r2SCAN+rVV10 gives Pd3AgZn2Te2 (Pmma) a magnetic moment of 0.00 Bohr magnetons per atom.